First-principles data

- amorphous oxide with a metal composition of In:Ga:Zn = 1:3:6, Zn atom (with a share of the trapped electrons; neighbours O at 1.93, 2.02 and 2.12 Å; nearest metal Zn at 2.51 Å; 2.54 Å from the defect) at interstitial H (charge -1; as a hydroxyl; nearest metals Zn at 2.5 Å, Ga at 2.5 Å, Zn at 2.5 Å, Ga at 2.7 Å and Zn at 3.0 Å): LAK on r²SCAN geometries (remark: such values missed their lab check; a learned potential made the glass; metals trap two of the electrons, and in HSE06 such forms are almost never as stable as charge +1; includes a lasting rearrangement of the glass) C_Q (e²qQ/h) of ⁶⁷Zn -20.5 MHz, quadrupole asymmetry parameter η 0.24
- amorphous oxide of Ga and Zn in the atomic ratio 1:1, Zn atom (bonded to 4 O; 3.35 Å from the defect) at interstitial H (charge -1; as a hydroxyl; nearest metals Ga at 2.5 Å, Ga at 2.6 Å, Zn at 2.6 Å, Zn at 2.9 Å and Zn at 3.4 Å): HSE06 on r²SCAN geometries (remark: such values missed their lab check; a learned potential made the glass; metals trap two of the electrons; includes a lasting rearrangement of the glass) C_Q (e²qQ/h) of ⁶⁷Zn -10.4 MHz
- amorphous oxide of In and Zn in the atomic ratio 1:2, Zn atom (bonded to 5 O at 1.95 to 2.18 Å), pristine structure from quench run 4: LAK on r²SCAN geometries (remark: such values missed their lab check; a learned potential made the glass) C_Q (e²qQ/h) of ⁶⁷Zn 17.8 MHz
- amorphous oxide of In and Zn in the atomic ratio 1:3, Zn atom (bonded to 4 O; 2.93 Å from the defect) at an O vacancy holding one H (charge -1; as H on metal; the missing O was bonded to 1 In and 3 Zn; nearest metals Zn at 1.9 Å, Zn at 2.1 Å, Zn at 2.1 Å, In at 2.2 Å and Zn at 3.1 Å): HSE06 on r²SCAN geometries (remark: such values missed their lab check; a learned potential made the glass; it may ionize in a larger cell; metals trap two of the electrons, and in HSE06 such forms are almost never as stable as charge +1) C_Q (e²qQ/h) of ⁶⁷Zn 16.6 MHz
- amorphous oxide of Ga and Zn in the atomic ratio 5:1, Zn atom (bonded to 4 O at 1.92 to 2.06 Å), pristine structure from quench run 3: r²SCAN with semicore states (remark: such values missed their lab check; a learned potential made the glass) C_Q (e²qQ/h) of ⁶⁷Zn -13.7 MHz
- amorphous In-Ga-Zn oxide (In:Ga:Zn = 2:1:3), Zn atom (bonded to 3 O; 3.63 Å from the defect) at interstitial H (charge +1; as a hydroxyl; nearest metals Ga at 2.4 Å, In at 2.5 Å, Zn at 2.6 Å, Zn at 2.7 Å and In at 3.2 Å): LAK on r²SCAN geometries (remark: such values missed their lab check; a learned potential made the glass; includes a lasting rearrangement of the glass) C_Q (e²qQ/h) of ⁶⁷Zn 51.6 MHz
- low-density a-InGaZnO4 (ρ = 5.24 g/cm³), Zn atom (bonded to 4 O; 2.46 Å from the defect) at an O vacancy with one H 4.2 Å away (charge -1; as H on metal; the missing O was bonded to 2 In and 1 Zn; the metals nearest to the vacant site are In at 1.6 Å, In at 1.8 Å, Zn at 2.2 Å, Zn at 2.6 Å and In at 3.4 Å): DFT (r2SCAN) (remark: such values missed their lab check; a learned potential made the glass; metals trap two of the electrons, and in HSE06 such forms are almost never as stable as charge +1) C_Q (e²qQ/h) of ⁶⁷Zn 20.2 MHz, quadrupole asymmetry parameter η 0.74
- amorphous oxide of In and Zn in the atomic ratio 1:5, Zn atom (bonded to 4 O at 1.88 to 2.08 Å), pristine structure from quench run 3: r²SCAN with semicore states (remark: such values missed their lab check; a learned potential made the glass) C_Q (e²qQ/h) of ⁶⁷Zn 50.6 MHz
- amorphous In-Ga-Zn oxide (In:Ga:Zn = 2:1:2), Zn atom (bonded to 4 O and 1 H; to 5 O without the defect; 1.68 Å from the defect) at interstitial H (charge -1; as H on metal; nearest metals Zn at 1.7 Å, Zn at 1.7 Å, In at 3.2 Å, In at 3.2 Å and Zn at 3.5 Å): DFT (r2SCAN) (remark: such values missed their lab check; a learned potential made the glass; usually not the lowest form at this charge) C_Q (e²qQ/h) of ⁶⁷Zn -17.6 MHz, quadrupole asymmetry parameter η 0.19
- amorphous oxide with a metal composition of In:Ga:Zn = 1:4:1, Zn atom (bonded to 4 O; 3.58 Å from the defect) at an O vacancy holding one H (charge +1; as H on metal; the missing O was bonded to 1 In, 1 Ga and 1 Zn; nearest metals Ga at 1.9 Å, In at 2.1 Å, Zn at 2.2 Å, Ga at 3.5 Å and Zn at 3.6 Å): HSE06 on r²SCAN geometries (remark: such values missed their lab check; a learned potential made the glass; the sign means little, as η is near 1) C_Q (e²qQ/h) of ⁶⁷Zn -22.6 MHz
- amorphous oxide with a metal composition of In:Ga:Zn = 4:2:3, Zn atom (bonded to 4 O; to 5 O without the defect; 2.40 Å from the defect) at an O vacancy holding two H (charge 0; as two H on metals; the missing O was bonded to 1 In, 1 Ga and 2 Zn; nearest metals Ga at 1.6 Å, Zn at 1.9 Å, In at 2.5 Å, Zn at 2.7 Å and Zn at 3.4 Å): LAK on r²SCAN geometries (remark: such values missed their lab check; a learned potential made the glass) C_Q (e²qQ/h) of ⁶⁷Zn 30.9 MHz
- amorphous In-Ga-Zn oxide (In:Ga:Zn = 3:2:1), Zn atom (bonded to 5 O at 2.00 to 2.28 Å), defect-free, quenched sample 5: r²SCAN with semicore states (remark: such values missed their lab check; a learned potential made the glass) C_Q (e²qQ/h) of ⁶⁷Zn 23.6 MHz
- amorphous Ga-Zn oxide (Ga:Zn = 1:5), Zn atom (bonded to 4 O at 1.96 to 2.12 Å) (the higher in coupling of 2 such), defect-free, quenched sample 4: r²SCAN with semicore states (remark: such values missed their lab check; a learned potential made the glass) C_Q (e²qQ/h) of ⁶⁷Zn 40.2 MHz
- amorphous oxide with a metal composition of In:Ga:Zn = 2:3:1, Zn atom (bonded to 3 O; to 4 O without the defect; 1.77 Å from the defect) at an O vacancy (charge 0; the missing O was bonded to 1 In, 1 Ga and 2 Zn; nearest metals Ga at 1.3 Å, Zn at 1.8 Å, Zn at 1.9 Å, In at 2.4 Å and In at 3.3 Å): LAK on r²SCAN geometries (remark: such values missed their lab check; a learned potential made the glass) C_Q (e²qQ/h) of ⁶⁷Zn 12.4 MHz
- amorphous oxide of In and Zn in the atomic ratio 1:1, Zn atom (bonded to 4 O; 3.29 Å from the defect) (the higher in coupling of 2 such) at an O vacancy with one H 2.0 Å away (charge -1; as H on metal; the missing O was bonded to 1 In and 3 Zn; the metals nearest to the vacant site are In at 1.6 Å, Zn at 1.9 Å, Zn at 2.1 Å, Zn at 2.6 Å and Zn at 3.3 Å): HSE06 on r²SCAN geometries (remark: such values missed their lab check; a learned potential made the glass; it may ionize in a larger cell; metals trap two of the electrons, and in HSE06 such forms are almost never as stable as charge +1) C_Q (e²qQ/h) of ⁶⁷Zn 34.5 MHz
- amorphous In-Ga-Zn oxide (In:Ga:Zn = 1:1:2), Zn atom (bonded to 4 O and 1 H; to 4 O without the defect; 2.08 Å from the defect) at an O vacancy with one H 3.7 Å away (charge -1; as H on metal; the missing O was bonded to 2 Ga and 1 Zn; the metals nearest to the vacant site are Zn at 1.4 Å, In at 1.9 Å, Zn at 2.3 Å, Ga at 3.0 Å and Zn at 3.3 Å): DFT (r2SCAN) (remark: such values missed their lab check; a learned potential made the glass; metals trap two of the electrons, and in HSE06 such forms are almost never as stable as charge +1) C_Q (e²qQ/h) of ⁶⁷Zn -12.9 MHz, quadrupole asymmetry parameter η 0.27
- amorphous oxide with a metal composition of In:Ga:Zn = 5:1:6, Zn atom (bonded to 4 O; 3.85 Å from the defect) at interstitial H (charge -1; as a hydroxyl; nearest metals Zn at 2.3 Å, Zn at 2.4 Å, Zn at 2.5 Å, In at 2.9 Å and Zn at 2.9 Å): LAK on r²SCAN geometries (remark: such values missed their lab check; a learned potential made the glass; it may ionize in a larger cell; metals trap two of the electrons, and in HSE06 such forms are almost never as stable as charge +1; includes a lasting rearrangement of the glass) C_Q (e²qQ/h) of ⁶⁷Zn 20.8 MHz
- amorphous oxide with a metal composition of In:Ga:Zn = 5:1:3, Zn atom (bonded to 4 O; 3.49 Å from the defect) at an O vacancy with one H 2.5 Å away (charge -1; as H on metal; the missing O was bonded to 2 In, 1 Ga and 1 Zn; the metals nearest to the vacant site are In at 1.8 Å, In at 1.9 Å, In at 2.7 Å, In at 3.3 Å and Ga at 3.6 Å): LAK on r²SCAN geometries (remark: such values missed their lab check; a learned potential made the glass; it may ionize in a larger cell; metals trap two of the electrons, and in HSE06 such forms are almost never as stable as charge +1) C_Q (e²qQ/h) of ⁶⁷Zn 16.4 MHz
- amorphous oxide of Ga and Zn in the atomic ratio 1:2, Zn atom (with a share of the trapped electrons; neighbours O at 1.96, 1.99 and 2.07 Å; nearest metal Ga at 2.55 Å; 1.65 Å from the defect) at an O vacancy (charge 0; the missing O was bonded to 1 Ga and 3 Zn; nearest metals Ga at 1.4 Å, Zn at 1.6 Å, Zn at 2.2 Å, Zn at 2.3 Å and Zn at 3.2 Å): LAK on r²SCAN geometries (remark: such values missed their lab check; a learned potential made the glass) C_Q (e²qQ/h) of ⁶⁷Zn 9.7 MHz, quadrupole asymmetry parameter η 0.53
- amorphous oxide of Ga and Zn in the atomic ratio 2:1, Zn atom (bonded to 4 O; 3.26 Å from the defect) at an O vacancy holding two H (charge 0; as two H on metals; the missing O was bonded to 3 Ga; nearest metals Ga at 1.8 Å, Ga at 2.1 Å, Ga at 2.2 Å, Zn at 3.4 Å and Ga at 3.5 Å): HSE06 on r²SCAN geometries (remark: such values missed their lab check; a learned potential made the glass) C_Q (e²qQ/h) of ⁶⁷Zn 14.1 MHz
- amorphous In-Ga-Zn oxide (In:Ga:Zn = 1:2:1), Zn atom (bonded to 4 O; 2.92 Å from the defect) at an O vacancy with one H 3.9 Å away (charge -1; as H on metal; the missing O was bonded to 2 Ga and 1 Zn; the metals nearest to the vacant site are Ga at 1.3 Å, Ga at 2.1 Å, In at 2.1 Å, Ga at 3.3 Å and Ga at 3.4 Å): LAK on r²SCAN geometries (remark: such values missed their lab check; a learned potential made the glass; metals trap two of the electrons, and in HSE06 such forms are almost never as stable as charge +1) C_Q (e²qQ/h) of ⁶⁷Zn -24.1 MHz
- amorphous oxide of In and Zn in the atomic ratio 2:1, Zn atom (with a share of the trapped electrons; neighbours O at 1.94, 2.05 and 2.08 Å; nearest metal Zn at 2.41 Å; 1.74 Å from the defect) at an O vacancy with one H 3.7 Å away (charge -1; as H on metal; the missing O was bonded to 1 In and 2 Zn; the metals nearest to the vacant site are Zn at 1.7 Å, In at 1.8 Å, Zn at 1.8 Å, Zn at 3.0 Å and In at 3.4 Å): DFT (r2SCAN) (remark: such values missed their lab check; a learned potential made the glass; it may ionize in a larger cell; metals trap two of the electrons, and in HSE06 such forms are almost never as stable as charge +1; the sign means little, as η is near 1) C_Q (e²qQ/h) of ⁶⁷Zn -12.6 MHz, quadrupole asymmetry parameter η 0.86
- amorphous oxide with a metal composition of In:Ga:Zn = 3:1:1, Zn atom (bonded to 6 O; 3.56 Å from the defect) at an O vacancy (charge +2; the missing O was bonded to 2 In and 2 Zn; nearest metals Zn at 2.2 Å, In at 2.5 Å, Zn at 2.6 Å, In at 2.7 Å and Zn at 3.6 Å): LAK on r²SCAN geometries (remark: such values missed their lab check; a learned potential made the glass) C_Q (e²qQ/h) of ⁶⁷Zn 15.3 MHz
- amorphous oxide with a metal composition of In:Ga:Zn = 1:3:2, Zn atom (with a share of the trapped electrons; neighbours O at 1.94, 1.99 and 2.08 Å; nearest metal Zn at 2.43 Å; 4.3 Å from the defect) at an O vacancy holding one H (charge -1; as H on metal; the missing O was bonded to 2 Ga and 2 Zn; nearest metals Ga at 1.8 Å, Zn at 2.2 Å, Ga at 2.4 Å, Zn at 3.3 Å and Ga at 3.6 Å): HSE06 on r²SCAN geometries (remark: such values missed their lab check; a learned potential made the glass; metals trap two of the electrons, and in HSE06 such forms are almost never as stable as charge +1; the sign means little, as η is near 1) C_Q (e²qQ/h) of ⁶⁷Zn -14.9 MHz, quadrupole asymmetry parameter η 0.91
- amorphous In-Ga-Zn oxide (In:Ga:Zn = 10:1:1), Zn atom (bonded to 4 O at 1.90 to 2.01 Å), defect-free, quenched sample 6: LAK on r²SCAN geometries (remark: such values missed their lab check; a learned potential made the glass) C_Q (e²qQ/h) of ⁶⁷Zn -16.8 MHz